Simulation summary

* the reaction HCHO* → CH2* + O* on Mo(110) precovered with 1.7 C6H6 per nm², 1.75 nm² cell: harmonic transition-state theory on optB88-vdW//rev-vdW-DF2 (remark: the same calculation in rev-vdW-DF2 missed its lab check on clean surfaces' barriers; any barrier to entering the layer is left out) log10 of the reaction probability per collision from the gas (300 °C, if the layer doesn't block it) 0.0
* reaction Ru(chd)(CO)3* → Ru(CO)3* + chd* on Al-terminated RuAl(100) precovered with 1.2 chd per nm², 1.61 nm² cell, chd: 1,3-cyclohexadiene: harmonic transition-state theory on r2SCAN+rVV10//rev-vdW-DF2 (remark: the same calculation in rev-vdW-DF2 missed its lab check on clean surfaces' barriers; a lower path may have been missed; any barrier to entering the layer is left out; DFT didn't follow the whole path; may be too fast, as any rise to the separated fragments isn't counted) log10 of the reaction probability per collision from the gas (300 °C, if the layer doesn't block it) -0.8
* the reaction Rh(EtCp)(chd)* → Rh(cyclo[C(CHCH3)CHCHCHCH])(chd)* + H* on Rh(111) precovered with 7.6 O per nm², 1.57 nm² cell, chd: 1,3-cyclohexadiene: harmonic transition-state theory on RPBE//rev-vdW-DF2 (remark: the layer has a lower arrangement that the search missed; the barrier may be too high, as the path starts above the reactants' lowest state; counts from the reactant's rearranged layer; the top may be too high, as its layer is in a higher form than the reactant's; the search may have missed a lower arrangement of the layer; any barrier to entering the layer is left out; may be too fast, as any rise to the separated fragments isn't counted) log10 of the reaction probability per collision from the gas (300 °C, if the layer doesn't block it) -22.7
* the reaction Ru(cod)(CO)3* → Ru(cod)(CO)2* + CO* on Ru(0001) precovered with 7.5 CO per nm², 1.59 nm² cell, cod: 1,5-cyclooctadiene: harmonic transition-state theory on optB88-vdW//rev-vdW-DF2 (remark: the same calculation in rev-vdW-DF2 missed its lab check on clean surfaces' barriers; may be too fast, as any rise to the separated fragments isn't counted) log10 of the reaction probability per collision from the gas (300 °C, if the layer doesn't block it) 0.0
* dissociation of adsorbed Si3H8 into SiH3SiHSiH3* and H* on Si-terminated NbSi2(10-12) bearing 7.8 CH3 per nm², A = 1.53 nm²: harmonic transition-state theory on rev-vdW-DF2 (remark: this method missed its lab check on clean surfaces' barriers; the barrier may be too high, as the path starts above the reactants' lowest state; the surface itself rearranges; the layer rearranges into a higher form than its reference, and a lower one may exist; may include a further rebuilding of the surface) log10 of the reaction probability per collision from the gas (300 °C, if the layer doesn't block it) -15.4
* scission of surface-bound Zn(C2H5)2 into surface-bound Zn(C2H5) and C2H5 on Ir(111) predosed with Cl to 6.8 atoms/nm², A = 1.03 nm²: harmonic transition-state theory on optB88-vdW//rev-vdW-DF2 (remark: the same calculation in rev-vdW-DF2 missed its lab check on clean surfaces' barriers; the saddle is mainly another motion than the bond's breaking; may be too fast, as any rise to the separated fragments isn't counted) log10 of the reaction probability per collision from the gas (300 °C, if the layer doesn't block it) 0.0
* the reaction Co(acac)2* → Co(acac)* + acac* on Co/Si-terminated CoSi(100) precovered with 14.1 Si per nm², 1.56 nm² cell, acac: acetylacetonate: harmonic transition-state theory on RPBE//rev-vdW-DF2 (remark: the surface itself rearranges; DFT didn't follow the whole path; may be too fast, as any rise to the separated fragments isn't counted) log10 of the reaction probability per collision from the gas (300 °C) -14.2
* the reaction SiH2I2* → SiHI2* + H* on Si-terminated CoSi2(111) precovered with 3.4 acac per nm², 1.49 nm² cell, acac: acetylacetonate: harmonic transition-state theory on r2SCAN+rVV10//rev-vdW-DF2 (remark: the same calculation in rev-vdW-DF2 missed its lab check on clean surfaces' barriers; the layer has a lower arrangement that the search missed; the surface itself rearranges; counts from the reactant's rearranged layer; the top may be too high, as its layer is in a higher form than the reactant's) log10 of the reaction probability per collision from the gas (300 °C, if the layer doesn't block it) -20.4
* reaction Ni(dmap)2* → Ni(dmap)* + dmap* on Ni/Si-terminated NiSi(111) precovered with 2.6 N(CH3)2 per nm², 1.54 nm² cell, dmap: 1-dimethylamino-2-propoxide: harmonic transition-state theory on optB88-vdW//rev-vdW-DF2 (remark: the same calculation in rev-vdW-DF2 missed its lab check on clean surfaces' barriers; the layer rearranges into a higher form than its reference, and a lower one may exist; any barrier to entering the layer is left out; may be too fast, as any rise to the separated fragments isn't counted) log10 of the reaction probability per collision from the gas (300 °C, if the layer doesn't block it) 0.0
* Al(C2H5)2I* dissociation to Al(C2H5)I* + C2H5* on Al3Ta(110)-Al: harmonic transition-state theory on RPBE//rev-vdW-DF2 (remark: no saddle was found on the path) log10 of the reaction probability per collision from the gas (300 °C) -1.0